Calculated properties

1. hexagonal Mg4As2Se (space group #187): DFT-r2SCAN energy of formation -0.78 eV per atom